Relaxed structures from a DFT study of interstitial H in amorphous In-W-Zn oxide (In:W:Zn = 3:1:2)

They can include metastable forms and reference structures, such as a clean host or a free molecule. Learned potentials proposed many of the starting structures, and made any amorphous part.

A periodic cell (HIn30O95W10Zn20, charge -1), relaxed in HSE06:
156
Lattice="12.5605 0 0 0 12.5605 0 0 0 12.5605" pbc="T T T"
Zn 4.711 4.896 0.092
O 11.566 7.354 0.172
In 4.485 11.255 0.223
O 4.735 0.932 0.539
In 1.586 4.716 0.543
Zn 2.688 8.081 0.685
O 0.996 9.327 0.732
O 6.607 11.825 0.832
O 6.535 4.492 0.91
In 10.881 4.655 0.9
O 12.111 0.274 0.973
In 8.065 2.998 1.129
O 9.762 11.756 1.2
Zn 5.783 7.962 1.416
W 11.892 8.596 1.405
O 4.122 9.27 1.393
O 3.563 4.21 1.536
O 2.146 6.499 1.481
O 7.599 7.231 1.456
In 3.275 2.107 1.614
In 1.264 11.454 1.703
O 10.222 2.862 1.924
O 10.189 8.927 2.007
O 7.622 1.226 2.184
O 0.377 4.035 2.166
W 6.023 0.272 2.292
O 4.625 11.549 2.441
O 2.095 0.601 2.476
Zn 11.215 1.292 2.529
O 10.056 5.697 2.46
O 12.173 10.421 2.585
O 5.127 6.627 2.689
O 12.438 7.58 2.703
O 5.042 1.75 2.904
In 6.479 5.09 2.973
In 8.945 7.491 3.016
In 3.283 5.811 3.084
O 7.869 3.613 3.219
In 10.087 10.8 3.213
O 5.888 9.184 3.332
O 2.252 10.496 3.315
W 3.996 9.781 3.42
O 2.512 2.935 3.735
In 9.841 4.056 3.735
O 10.138 0.259 3.811
O 6.755 12.138 3.823
O 12.559 1.995 3.874
W 0.768 3.669 3.899
O 3.412 8.197 3.884
O 8.697 9.466 4.129
O 1.56 5.417 4.168
O 7.472 6.462 4.316
In 8.314 1.287 4.388
O 4.813 4.746 4.439
Zn 5.721 7.521 4.422
In 1.882 0.813 4.516
O 11.749 4.52 4.535
Zn 6.981 10.294 4.521
In 12.283 6.587 4.612
In 0.521 10.158 4.638
In 4.58 2.714 4.759
O 10.224 7.132 4.824
O 4.444 10.584 4.957
O 11.029 10.473 5.156
O 9.605 2.71 5.274
O 0.709 8.263 5.265
O 6.601 2.011 5.396
O 0.558 12.102 5.363
O 3.656 1.024 5.54
Zn 8.637 6.25 5.842
Zn 11.113 12.412 5.821
O 1.2 3.358 5.907
In 9.855 8.923 5.975
O 8.719 12.498 6.069
O 4.963 7.56 6.197
Zn 4.701 12.048 6.186
Zn 4.877 5.47 6.408
O 6.931 10.332 6.508
O 2.349 10.15 6.655
O 5.104 3.375 6.79
O 0.191 5.849 6.787
O 2.89 5.388 6.92
O 8.349 7.801 6.972
Zn 0.634 7.838 7.113
O 6.333 0.208 7.193
In 10.167 3.029 7.232
O 9.475 5.09 7.186
Zn 3.483 8.514 7.165
W 6.345 2.115 7.303
W 1.437 4.466 7.337
O 11.266 8.137 7.435
W 8.094 11.507 7.434
O 11.002 0.998 7.54
O 9.577 10.511 7.482
In 6.469 8.177 7.639
O 1.61 0.503 7.796
O 7.846 2.878 7.827
O 6.267 5.823 7.827
Zn 10.989 6.234 7.843
O 12.112 3.545 7.922
W 1.787 11.255 7.954
O 3.888 11.92 7.987
O 0.064 10.846 8.068
Zn 0.169 1.687 8.304
O 2.425 3.106 8.285
Zn 3.43 1.318 8.402
Zn 8.026 5.191 8.442
O 2.012 7.927 8.366
O 4.776 9.028 8.585
Zn 11.252 9.644 8.644
O 5.37 1.972 8.838
O 8.358 0.034 8.878
O 7.32 10.232 9.025
O 1.14 5.085 9.181
Zn 10.024 0.899 9.307
In 5.218 11.003 9.322
O 10.01 2.844 9.604
H 0.506 8.281 9.566
O 2.272 10.778 9.599
In 5.355 5.357 9.712
O 10.852 5.866 9.707
In 2.497 6.562 9.843
O 9.794 9.5 9.838
O 6.847 7.893 9.866
In 11.822 4.047 10.053
O 0.493 2.228 10.207
O 12.435 8.697 10.179
O 7.392 4.949 10.267
O 3.208 1.296 10.406
In 2.496 3.327 10.438
W 8.195 9.086 10.425
O 5.958 12.433 10.633
Zn 8.52 3.365 10.733
In 4.773 8.14 10.66
Zn 10.907 7.313 10.904
O 4.741 3.716 10.976
In 5.27 1.731 11.117
In 1.287 9.956 11.247
O 4.899 10.084 11.189
O 0.014 11.807 11.233
O 9.879 12.54 11.177
O 8.899 7.595 11.338
O 2.642 8.227 11.266
O 2.643 5.17 11.401
In 1.439 0.78 11.497
In 7.74 12.372 11.644
O 7.879 10.21 11.735
O 7.546 1.948 11.803
O 12.29 4.573 12.046
O 5.495 6.777 12.162
In 7.635 6.056 12.259
O 9.087 4.42 12.382
O 11.209 10.023 12.439
O 2.377 11.567 12.469
W 10.985 11.776 12.45
O 1.986 2.524 12.555

A periodic cell (In30O95W10Zn20), relaxed in r2SCAN:
155
Lattice="12.5605 0 0 0 12.5605 0 0 0 12.5605" pbc="T T T"
Zn 4.777 4.865 0.128
In 4.469 11.245 0.205
O 11.497 7.258 0.265
In 1.649 4.769 0.424
O 4.711 0.928 0.531
Zn 2.735 8.138 0.704
O 1.002 9.29 0.74
O 6.574 11.791 0.82
O 12.107 0.282 0.927
O 6.614 4.562 0.875
In 10.948 4.717 0.882
In 8.117 3.013 1.09
O 9.747 11.724 1.193
O 7.602 7.399 1.326
O 2.158 6.534 1.418
W 11.884 8.581 1.415
O 4.18 9.28 1.383
O 3.582 4.245 1.484
In 3.253 2.121 1.605
Zn 5.916 8.231 1.593
In 1.241 11.471 1.699
O 10.232 2.884 1.891
O 0.363 4.104 2.036
O 10.176 8.932 2.043
O 7.619 1.213 2.113
W 6.02 0.278 2.286
O 9.973 5.706 2.433
O 2.11 0.59 2.492
Zn 11.183 1.286 2.497
O 4.601 11.547 2.462
O 5.191 6.661 2.57
O 12.165 10.432 2.589
O 12.454 7.587 2.731
O 5.036 1.764 2.902
In 6.454 5.058 2.98
In 3.304 5.9 3.05
In 8.921 7.496 3.022
O 7.832 3.563 3.207
In 10.069 10.773 3.245
O 2.239 10.484 3.315
O 5.916 9.23 3.368
W 3.982 9.833 3.443
O 0.003 2.014 3.742
O 2.519 2.958 3.654
In 9.807 4.054 3.721
O 10.128 0.244 3.783
W 0.757 3.709 3.783
O 3.452 8.182 3.847
O 6.77 12.125 3.816
O 1.56 5.431 4.093
O 8.684 9.409 4.22
O 7.476 6.452 4.328
In 8.296 1.262 4.366
O 11.74 4.527 4.443
O 4.777 4.809 4.4
Zn 5.722 7.514 4.385
In 1.829 0.889 4.541
In 12.278 6.596 4.612
Zn 6.992 10.306 4.591
In 0.514 10.18 4.658
In 4.553 2.765 4.758
O 10.192 7.106 4.869
O 4.428 10.6 4.999
O 9.605 2.668 5.23
O 11.022 10.451 5.181
O 0.726 8.273 5.254
O 6.556 1.972 5.362
O 0.527 12.132 5.38
O 3.616 1.094 5.609
O 1.175 3.291 5.809
Zn 11.071 12.371 5.84
Zn 8.629 6.154 5.862
O 8.693 12.449 6.036
O 5.012 7.59 6.139
In 9.905 8.86 6.059
Zn 4.658 12.082 6.198
Zn 4.758 5.511 6.469
O 6.881 10.218 6.555
O 0.209 5.829 6.656
O 2.341 10.119 6.653
O 5.205 3.491 6.759
O 2.816 5.335 6.762
Zn 0.724 7.842 7.094
Zn 3.522 8.471 7.118
O 6.297 0.171 7.187
In 10.078 2.97 7.225
O 9.527 5.039 7.152
W 6.34 2.098 7.27
W 1.404 4.396 7.255
O 8.374 7.484 7.346
O 11.327 8.045 7.444
O 9.502 10.415 7.445
W 8.064 11.464 7.424
O 10.964 0.922 7.52
Zn 11.141 6.09 7.694
In 6.433 8.13 7.705
O 7.895 2.703 7.797
O 12.073 3.479 7.828
O 1.558 0.445 7.856
W 1.771 11.188 7.99
O 3.86 11.91 7.992
O 5.588 6.081 8.149
O 2.426 3.107 8.236
O 0.062 10.693 8.159
Zn 0.105 1.63 8.274
O 2.148 7.78 8.273
Zn 3.4 1.302 8.36
O 4.736 9.004 8.619
O 5.327 2.014 8.816
Zn 8.738 5.94 8.811
Zn 11.519 9.285 8.891
O 8.363 12.536 8.877
O 0.958 5.081 9.08
O 7.308 10.222 9.053
Zn 10.05 0.794 9.293
In 5.178 10.983 9.332
O 10.046 2.747 9.582
O 10.659 5.851 9.593
O 2.322 10.691 9.626
In 5.66 5.032 9.819
O 9.861 9.539 9.786
O 6.876 7.914 9.947
In 11.768 3.999 9.988
In 1.614 6.852 10.037
O 0.476 2.216 10.165
O 7.698 4.995 10.159
O 0.002 8.318 10.329
O 3.176 1.302 10.365
In 2.449 3.366 10.372
W 8.246 9.142 10.397
In 4.737 8.114 10.601
O 5.952 12.409 10.621
Zn 8.599 3.324 10.693
Zn 10.948 7.23 10.942
O 4.697 3.672 11.017
In 5.213 1.676 11.093
O 2.577 5.31 11.161
O 8.994 7.575 11.247
In 1.21 9.911 11.234
O 4.979 10.035 11.217
O 0.002 11.763 11.181
O 9.882 12.547 11.169
O 2.705 8.235 11.279
In 1.418 0.774 11.467
O 5.463 6.37 11.579
In 7.739 12.382 11.649
O 7.541 1.975 11.763
O 7.993 10.237 11.755
O 12.305 4.717 11.914
In 7.716 6.094 12.211
O 9.159 4.43 12.343
O 11.223 9.979 12.431
W 10.972 11.749 12.44
O 1.986 2.579 12.503
O 2.356 11.563 12.458
